Computed values

SiI2CH3 adsorbed on the (010) surface of ScSi with mixed Sc/Si termination (lattice parameters c < a < b); rev-vdW-DF2 (remark: some starts fell apart, so it may be short-lived); minimum bond length from adsorbed-species silicon to surface scandium 2.73 Å; minimum bond length from adsorbed-species iodine to surface scandium 2.96 Å; r(C–H) within the adsorbate 1.10 Å; r(C–Si) within the adsorbate 1.91 Å; longest Si-I bond length in the adsorbate 2.87 Å